Computed values

Pd2AgAl [No. 123]; DFT (PBEsol) (remark: without LO-TO splitting); maximum zone-center phonon frequency (no LO-TO splitting) 330 cm-1
ScTiZr6Cu4 [No. 107], +2.4% biaxial strain in the (001) plane, other dimensions held; DFT (PBEsol) (remark: without LO-TO splitting); maximum zone-center phonon frequency (no LO-TO splitting) 234 cm-1
WC-type MoC, +2% biaxial strain in the (0001) plane, other dimensions held; HSE03 (remark: without LO-TO splitting); maximum zone-center phonon frequency (no LO-TO splitting) 585 cm-1
BaSnF6 [No. 225], -0.8% biaxial strain in the (001) plane; r2SCAN meta-GGA (remark: without LO-TO splitting); maximum zone-center phonon frequency (no LO-TO splitting) 611 cm-1
Ca4PCl5 [No. 12]; DFT (PBEsol) (remark: without LO-TO splitting); maximum zone-center phonon frequency (no LO-TO splitting) 294 cm-1
InGa2N2As [P3m1], +1.2% biaxial strain in the (10-10) plane; SevenNet-l3i5 (machine-learned potential) (remark: without LO-TO splitting); maximum zone-center phonon frequency (no LO-TO splitting) 502 cm-1
GaAlB2Sb4 [No. 8]; DFT (PBEsol) (remark: without LO-TO splitting); maximum zone-center phonon frequency (no LO-TO splitting) 555 cm-1
ScHfRhZn [No. 99]; PET-OMAD-S (machine-learned potential) (remark: without LO-TO splitting); maximum zone-center phonon frequency (no LO-TO splitting) 236 cm-1
Sr4N2HCl [R-3m]; r2SCAN+D3(BJ)-ATM (remark: without LO-TO splitting); maximum zone-center phonon frequency (no LO-TO splitting) 794 cm-1
BaAu2Sn2 [No. 139]; HSE12s (remark: without LO-TO splitting); maximum zone-center phonon frequency (no LO-TO splitting) 133 cm-1
Sn2PbSi [P3m1], at 1.5 GPa; DFT (PBEsol) (remark: without LO-TO splitting); maximum zone-center phonon frequency (no LO-TO splitting) 415 cm-1
hR24-WB3; PET-OMAD-S (machine-learned potential) (remark: without LO-TO splitting); maximum zone-center phonon frequency (no LO-TO splitting) 980 cm-1